Calculated properties

With transition-state theory with Eckart tunneling on ωB97M-V//ωB97X-D3(BJ), we obtain for the gas-phase oxidative addition Rh(Me-amd)(CO)2 + SiH2Cl2 → Rh(Me-amd)(SiH2Cl)Cl(CO)2 (Me-amd: N,N'-dimethylacetamidinate) (remark: this method missed its lab check on rates; a lower saddle may exist; may be far slower at low pressure) a log10 of the fraction of collisions leading to reaction at 100 °C (high-pressure limit) of -17.4, a log10 of the fraction of collisions leading to reaction at 200 °C (high-pressure limit) of -15.1, a log10 of the fraction of collisions leading to reaction at 300 °C (high-pressure limit) of -13.6 and a log10 of the fraction of collisions leading to reaction at 400 °C (high-pressure limit) of -12.5.
With transition-state theory with Eckart tunneling on ωB97M-V//ωB97X-D3(BJ), we obtain for the vapor-phase conversion of Ti(CH3)Cl3 to Ti(N(CH3)2)(CH3)Cl2 by protonolysis with HN(CH3)2 (byproduct HCl) (remark: this method missed its lab check on rates) a log10 of the fraction of collisions leading to reaction at 100 °C (high-pressure limit) of -12.3, a log10 of the fraction of collisions leading to reaction at 200 °C (high-pressure limit) of -10.7, a log10 of the fraction of collisions leading to reaction at 300 °C (high-pressure limit) of -9.7 and a log10 of the fraction of collisions leading to reaction at 400 °C (high-pressure limit) of -9.0.
Calculations on the gas-phase reaction Mo(MeCp)(CO)(NO) + Si(OH)(CH3)(OSiH3)2 → MoH(OSi(CH3)(OSiH3)2)(MeCp)(CO)(NO) (second reactant: a molecular model of a silanol beside a methyl; surface modeled: a low-k organosilicate) with transition-state theory with Eckart tunneling on ωB97M-V//ωB97X-D3(BJ) (remark: not checked against measurements; overstated, as the saddle lies below the reactants) yield a log10 of the fraction of collisions leading to reaction at 100 °C (high-pressure limit) of -3.7, a log10 of the fraction of collisions leading to reaction at 200 °C (high-pressure limit) of -4.7, a log10 of the fraction of collisions leading to reaction at 300 °C (high-pressure limit) of -5.3 and a log10 of the fraction of collisions leading to reaction at 400 °C (high-pressure limit) of -5.7.
With transition-state theory with Eckart tunneling on ωB97M-V//ωB97X-D3(BJ) (ωB97X-V for some structures), we obtain for the gas-phase ligand exchange Co(CH2CHCH2)(CO)3 + AlH(CH3)2 → CoH(CO)3 + Al(CH2CHCH2)(CH3)2 (remark: not checked against measurements) a log10 of the fraction of collisions leading to reaction at 100 °C (high-pressure limit) of -12.3, a log10 of the fraction of collisions leading to reaction at 200 °C (high-pressure limit) of -10.8, a log10 of the fraction of collisions leading to reaction at 300 °C (high-pressure limit) of -9.8 and a log10 of the fraction of collisions leading to reaction at 400 °C (high-pressure limit) of -9.1.
With transition-state theory with Eckart tunneling on ωB97M-V//ωB97X-D3(BJ), we obtain for the gas-phase reaction of (η5-C5H5)Ni(NO) with HCl to form NiCl(NO) and C5H6 (remark: this method missed its lab check on rates; spin-contaminated; part of the path wasn't followed, so the barrier may be higher; a lower saddle may exist) a log10 of the fraction of collisions leading to reaction at 100 °C (high-pressure limit) of -13.4, a log10 of the fraction of collisions leading to reaction at 200 °C (high-pressure limit) of -11.1, a log10 of the fraction of collisions leading to reaction at 300 °C (high-pressure limit) of -9.5 and a log10 of the fraction of collisions leading to reaction at 400 °C (high-pressure limit) of -8.5.
With transition-state theory with Eckart tunneling on ωB97M-V//ωB97X-D3(BJ), we obtain for the gas-phase oxidative addition of SiH4 to the iridium complex Ir(hfac)(CO)2, yielding IrH(SiH3)(hfac)(CO)2 (hfac: hexafluoroacetylacetonate) (remark: this method missed its lab check on rates; may be far slower at low pressure) a log10 of the fraction of collisions leading to reaction at 100 °C (high-pressure limit) of -11.2, a log10 of the fraction of collisions leading to reaction at 200 °C (high-pressure limit) of -9.7, a log10 of the fraction of collisions leading to reaction at 300 °C (high-pressure limit) of -8.7 and a log10 of the fraction of collisions leading to reaction at 400 °C (high-pressure limit) of -7.9.
Calculations on the protolytic elimination of CH3OH from Si(NH2)(OCH3)3 + NH3 to form Si(NH2)2(OCH3)2 in the gas phase with transition-state theory with Eckart tunneling on ωB97M-V//ωB97X-D3(BJ) (remark: this method missed its lab check on rates) yield a log10 of the fraction of collisions leading to reaction at 100 °C (high-pressure limit) of -20.6, a log10 of the fraction of collisions leading to reaction at 200 °C (high-pressure limit) of -17.5, a log10 of the fraction of collisions leading to reaction at 300 °C (high-pressure limit) of -15.4 and a log10 of the fraction of collisions leading to reaction at 400 °C (high-pressure limit) of -13.9.
With transition-state theory with Eckart tunneling on ωB97M-V//ωB97X-D3(BJ), we obtain for the protolytic elimination of HCl from Mo(OH)3Cl2 + H2O to form Mo(OH)4Cl in the gas phase (remark: this method missed its lab check on rates) a log10 of the fraction of collisions leading to reaction at 100 °C (high-pressure limit) of -7.4, a log10 of the fraction of collisions leading to reaction at 200 °C (high-pressure limit) of -6.9, a log10 of the fraction of collisions leading to reaction at 300 °C (high-pressure limit) of -6.5 and a log10 of the fraction of collisions leading to reaction at 400 °C (high-pressure limit) of -6.2.
With transition-state theory with Eckart tunneling on ωB97M-V//ωB97X-D3(BJ), we obtain for the gas-phase abstraction Ti(CH3)2Cp2 + O → Ti(CH2)(CH3)Cp2 + OH (remark: not checked against measurements) a log10 of the fraction of collisions leading to reaction at 100 °C (high-pressure limit) of -2.4, a log10 of the fraction of collisions leading to reaction at 200 °C (high-pressure limit) of -2.6, a log10 of the fraction of collisions leading to reaction at 300 °C (high-pressure limit) of -2.6 and a log10 of the fraction of collisions leading to reaction at 400 °C (high-pressure limit) of -2.7.
With transition-state theory with Eckart tunneling on ωB97M-V//ωB97X-D3(BJ), we obtain for the gas-phase abstraction reaction of Ga(CH3)3 with CF3 to give Ga(CH2)(CH3)2 and CHF3 a log10 of the fraction of collisions leading to reaction at 100 °C (high-pressure limit) of -7.5, a log10 of the fraction of collisions leading to reaction at 200 °C (high-pressure limit) of -7.0, a log10 of the fraction of collisions leading to reaction at 300 °C (high-pressure limit) of -6.5 and a log10 of the fraction of collisions leading to reaction at 400 °C (high-pressure limit) of -6.1.
With transition-state theory with Eckart tunneling on ωB97M-V//ωB97X-D3(BJ), we obtain for the gas-phase ligand exchange TaCp(CO)4 + AlCl3 → TaCl(CO)4 + AlCpCl2 (remark: not checked against measurements) a log10 of the fraction of collisions leading to reaction at 100 °C (high-pressure limit) of -19.7, a log10 of the fraction of collisions leading to reaction at 200 °C (high-pressure limit) of -15.3, a log10 of the fraction of collisions leading to reaction at 300 °C (high-pressure limit) of -12.8 and a log10 of the fraction of collisions leading to reaction at 400 °C (high-pressure limit) of -11.7.
Calculations on the gas-phase protolysis Ir(EtCp)(CO)2 + HI → IrI(CO)2 + EtCpH (EtCpH: 1-ethylcyclopentadiene) with transition-state theory with Eckart tunneling on ωB97M-V//ωB97X-D3(BJ) (remark: this method missed its lab check on rates) yield a log10 of the fraction of collisions leading to reaction at 100 °C (high-pressure limit) of -18.4, a log10 of the fraction of collisions leading to reaction at 200 °C (high-pressure limit) of -15.5, a log10 of the fraction of collisions leading to reaction at 300 °C (high-pressure limit) of -13.6 and a log10 of the fraction of collisions leading to reaction at 400 °C (high-pressure limit) of -12.2.
With transition-state theory with Eckart tunneling on ωB97M-V//ωB97X-D3(BJ), we obtain for the gas-phase ligand exchange SiH2I2 + SiF4 → SiHFI2 + SiHF3 (remark: not checked against measurements) a log10 of the fraction of collisions leading to reaction at 100 °C (high-pressure limit) of -29.1, a log10 of the fraction of collisions leading to reaction at 200 °C (high-pressure limit) of -24.0, a log10 of the fraction of collisions leading to reaction at 300 °C (high-pressure limit) of -20.7 and a log10 of the fraction of collisions leading to reaction at 400 °C (high-pressure limit) of -18.4.
With transition-state theory with Eckart tunneling on ωB97M-V//ωB97X-D3(BJ), we obtain for the gas-phase protolysis WH2Cp2 + CH3CH(CH3)OH → WH(CH3CH(CH3)O)Cp2 + H2 (remark: this method missed its lab check on rates) a log10 of the fraction of collisions leading to reaction at 100 °C (high-pressure limit) of -37.7, a log10 of the fraction of collisions leading to reaction at 200 °C (high-pressure limit) of -31.1, a log10 of the fraction of collisions leading to reaction at 300 °C (high-pressure limit) of -26.7 and a log10 of the fraction of collisions leading to reaction at 400 °C (high-pressure limit) of -23.6.
With transition-state theory with Eckart tunneling on ωB97M-V//ωB97X-D3(BJ), we obtain for the gas-phase protolysis W(OH)2Cl4 + H2O → W(OH)3Cl3 + HCl (remark: this method missed its lab check on rates) a log10 of the fraction of collisions leading to reaction at 100 °C (high-pressure limit) of -13.8, a log10 of the fraction of collisions leading to reaction at 200 °C (high-pressure limit) of -11.9, a log10 of the fraction of collisions leading to reaction at 300 °C (high-pressure limit) of -10.7 and a log10 of the fraction of collisions leading to reaction at 400 °C (high-pressure limit) of -9.8.
Calculations on the vapor-phase reaction Cp₂WH₂ + SiCl4 ⟶ Cp₂W(H)Cl + SiHCl3 with transition-state theory with Eckart tunneling on ωB97M-V//ωB97X-D3(BJ) (remark: not checked against measurements) yield a log10 of the fraction of collisions leading to reaction at 100 °C (high-pressure limit) of -26.2, a log10 of the fraction of collisions leading to reaction at 200 °C (high-pressure limit) of -21.9, a log10 of the fraction of collisions leading to reaction at 300 °C (high-pressure limit) of -19.1 and a log10 of the fraction of collisions leading to reaction at 400 °C (high-pressure limit) of -17.1.
Calculations on the protolytic elimination of CH4 from InH2(CH3) + H2 to form InH3 in the gas phase with transition-state theory with Eckart tunneling on ωB97M-V//ωB97X-D3(BJ) (remark: this method missed its lab check on rates) yield a log10 of the fraction of collisions leading to reaction at 100 °C (high-pressure limit) of -23.1, a log10 of the fraction of collisions leading to reaction at 200 °C (high-pressure limit) of -19.2, a log10 of the fraction of collisions leading to reaction at 300 °C (high-pressure limit) of -16.6 and a log10 of the fraction of collisions leading to reaction at 400 °C (high-pressure limit) of -14.7.
Calculations on the gas-phase reaction Ru(cyclo[CHCHCHCHN])(EtCp) + Si(CH3)(OSiH3)3 → Ru(cyclo[CHCHCHCHN])(CH3) + Si(OSiH3)3(cyclo[C(CH2CH3)CHCHCHCH]) (second reactant: a molecular model of a methyl; surface modeled: a low-k organosilicate) with transition-state theory with Eckart tunneling on ωB97M-V//ωB97X-D3(BJ) (remark: not checked against measurements) yield a log10 of the fraction of collisions leading to reaction at 100 °C (high-pressure limit) of -51.2, a log10 of the fraction of collisions leading to reaction at 200 °C (high-pressure limit) of -42.1, a log10 of the fraction of collisions leading to reaction at 300 °C (high-pressure limit) of -36.1 and a log10 of the fraction of collisions leading to reaction at 400 °C (high-pressure limit) of -31.9.
With transition-state theory with Eckart tunneling on ωB97M-V//ωB97X-D3(BJ), we obtain for the gas-phase protolysis Ti(OH)2F2 + H2O → Ti(OH)3F + HF (remark: this method missed its lab check on rates) a log10 of the fraction of collisions leading to reaction at 100 °C (high-pressure limit) of -10.2, a log10 of the fraction of collisions leading to reaction at 200 °C (high-pressure limit) of -9.2, a log10 of the fraction of collisions leading to reaction at 300 °C (high-pressure limit) of -8.5 and a log10 of the fraction of collisions leading to reaction at 400 °C (high-pressure limit) of -8.0.
With transition-state theory with Eckart tunneling on ωB97M-V//ωB97X-D3(BJ), we obtain for the gas-phase protolysis B(CH3)(OCH3)2 + CH3OH → B(OCH3)3 + CH4 (remark: this method missed its lab check on rates) a log10 of the fraction of collisions leading to reaction at 100 °C (high-pressure limit) of -24.3, a log10 of the fraction of collisions leading to reaction at 200 °C (high-pressure limit) of -20.5, a log10 of the fraction of collisions leading to reaction at 300 °C (high-pressure limit) of -17.9 and a log10 of the fraction of collisions leading to reaction at 400 °C (high-pressure limit) of -16.1.
Calculations on the oxidative addition RuH2(PF3)3(g) + CH3CH2I(g) → RuH2(C2H5)I(PF3)3(g) with transition-state theory with Eckart tunneling on ωB97M-V//ωB97X-D3(BJ) (remark: this method missed its lab check on rates; may be far slower at low pressure; backside and radical paths weren't searched) yield a log10 of the fraction of collisions leading to reaction at 100 °C (high-pressure limit) of -17.0, a log10 of the fraction of collisions leading to reaction at 200 °C (high-pressure limit) of -14.9, a log10 of the fraction of collisions leading to reaction at 300 °C (high-pressure limit) of -13.5 and a log10 of the fraction of collisions leading to reaction at 400 °C (high-pressure limit) of -12.4.
With transition-state theory with Eckart tunneling on ωB97M-V//ωB97X-D3(BJ), we obtain for the gas-phase protolysis Pt(CH3)CpF2 + HF → PtCpF3 + CH4 (remark: this method missed its lab check on rates) a log10 of the fraction of collisions leading to reaction at 100 °C (high-pressure limit) of -34.1, a log10 of the fraction of collisions leading to reaction at 200 °C (high-pressure limit) of -27.6, a log10 of the fraction of collisions leading to reaction at 300 °C (high-pressure limit) of -23.4 and a log10 of the fraction of collisions leading to reaction at 400 °C (high-pressure limit) of -20.5.
Calculations on gas-phase ligand exchange between MoO2F2 and BCl3 to form MoO2ClF and BCl2F with transition-state theory with Eckart tunneling on ωB97M-V//ωB97X-D3(BJ) (remark: not checked against measurements) yield a log10 of the fraction of collisions leading to reaction at 100 °C (high-pressure limit) of -6.7, a log10 of the fraction of collisions leading to reaction at 200 °C (high-pressure limit) of -6.4, a log10 of the fraction of collisions leading to reaction at 300 °C (high-pressure limit) of -6.1 and a log10 of the fraction of collisions leading to reaction at 400 °C (high-pressure limit) of -5.9.
Calculations on the gas-phase addition RuOF4 + H2S → Ru(OH)(SH)F4 with transition-state theory with Eckart tunneling on ωB97M-V//ωB97X-D3(BJ) (remark: not checked against measurements; spin-contaminated; needs a change of spin, so may be far slower; another path, which needs no crossing of spins, may set the rate; a far lower saddle may exist; may be far slower at low pressure) yield a log10 of the per-collision reaction probability at 100 °C for the triplet pathway in the high-pressure limit of -15.7, a log10 of the per-collision reaction probability at 200 °C for the triplet pathway in the high-pressure limit of -13.3, a log10 of the per-collision reaction probability at 300 °C for the triplet pathway in the high-pressure limit of -11.6 and a log10 of the per-collision reaction probability at 400 °C for the triplet pathway in the high-pressure limit of -10.3.